r2SCAN+rVV10 gives orthorhombic Cl₂CrSe₂V (space group Pmm2) a formation energy per atom of -1.2 eV per atom.